Computed values

- K3OBr [P4/mbm, #127], (100) surface, film thickness 18.2 Å: r2SCAN surface energy 0.3 J/m²
- anti-ReO3-type Na3N, substitutional O impurity at the N site, on 1 of 8 sublattice sites: revTPSS density of states within about 0.4 eV of the Fermi level 0.226 states/eV per atom
- MoWS2Te2, neutral S monovacancy (next to 2 Mo and 1 W) in a sheet, 36 atoms per supercell: PBEsol (remark: doubtful) ionization potential 4.2 eV
- Fe4Rh5Zn [P4/mmm], (110) surface, 6.3 Å film: HSEsol density of states within about 0.2 eV of the Fermi level 0.308 states/eV per atom, spin polarisation near the Fermi level -47.18 %, largest spin moment on one atom 3.694 μB
- FeSeO4 [Pmn21, #31], (100) surface, film thickness 11.9 Å: BEEF-vdW (remark: not the ground state) calculated band gap 0.0 eV
- β-PbO2, (001) surface, film thickness 5.1 Å: optPBE-vdW ionization potential 6.5 eV
- SnSr2O4 [P42/ncm, #138], substitutional As impurity at the Sn site, on 1 of 4 sublattice sites: r2SCAN (remark: doubtful) net spin moment of the cell 0.111 μB, largest spin moment on one atom 0.023 μB
- NiCoSi [Pnma, #62], substitutional Mo impurity at the Co site, on 1 of 8 sublattice sites: HSEsol density of states within about 0.4 eV of the Fermi level 0.478 states/eV per atom
- NbScGe [I4/mmm, #139], (001) surface, film thickness 22.2 Å: r2SCAN+SOC density of states within about 0.2 eV of the Fermi level 0.856 states/eV per atom
- Ir3Na3Cs6O2Cl16 [P-1, #2], pair in the far arrangement: LDA (remark: doubtful: it includes the strain energy of another functional's geometry) interaction energy of the pair (negative for attraction) -0.105 eV
- CrIr5 [P-62m], (10-10) surface, 12.2 Å film: PBEsol calculated band gap 0.0 eV
- AlHf6As2 [P-62m, #189]: PBEsol density of states within about 0.2 eV of the Fermi level 0.281 states/eV per atom, shear modulus (Hill average) 73.33 GPa, Young's modulus (Hill average) 186.8 GPa, elastic constant C11 240.7 GPa, elastic constant C12 96.67 GPa, elastic constant C13 94.79 GPa
- Fe2LaSi [R3m, #160], (11-20) surface, film thickness 5.9 Å: mBEEF (remark: doubtful: it includes the strain energy of another functional's geometry) surface energy 1.3 J/m²
- CuMn4Ti5 [P4/mmm, #123], (110) surface, film thickness 4.2 Å: r2SCAN (remark: doubtful) net magnetic moment 0.5 μB per atom
- BiPt2Y2 [P4/mbm, #127], (100) surface, film thickness 11.8 Å: r2SCAN+SOC work function 3.4 eV
- BiSc3Te2 [Immm, #71], (001) surface, film thickness 12.4 Å: HSE12s (remark: doubtful: it includes the strain energy of another functional's geometry) surface energy 0.7 J/m²
- stannite-type ZnCu2GeSe4, substitutional Re impurity at the Cu site, on 1 of 8 sublattice sites: HSE06 calculated widest gap near the Fermi level 0.422 eV, calculated gap between filled and empty levels 0.000 eV [measured: undoped ZnCu2GeSe4 (phase not stated): band gap 1.63 eV (direct)]
- GaY8Ge3Te4 [R-3m, #166]: PBEsol density of states within about 0.4 eV of the Fermi level 0.435 states/eV per atom
- Co2N [P-31m, #162], (11-20) surface, film thickness 9.3 Å: PBEsol surface energy 2.2 J/m²
- LuNaO2 [R-3m, #166], (10-10) surface, film thickness 9.5 Å: r2SCAN+D3(BJ) ionization potential 2.9 eV
- BiIn [P63mc, #186], (11-20) surface, film thickness 9.5 Å: HSE06 calculated smallest direct gap 0.839 eV
- AlCo2Ge [P4/mmm, #123], neutral Ge monovacancy, relative to the pure elements, supercell of 32 atoms: r2SCAN formation energy 1.3 eV
- AlGa6InN8 [P3m1, #156], neutral Ga monovacancy (site 1 of 6), 48 atoms per supercell: r2SCAN net spin moment of the cell 3 μB, largest spin moment on one atom 0.694 μB
- SrAu2SnSe4 [I222]: PET-OMat-S (machine-learned potential) volume 30 Å³ per atom